Q: What does PBEsol give for monoclinic CuRhO2 [#12]?
A: The elastic constant C11 is 234.7 GPa, the elastic constant C12 is 113.0 GPa, the elastic constant C13 is 170.1 GPa, the elastic constant C33 is 421.1 GPa and the elastic constant C44 is 27.25 GPa.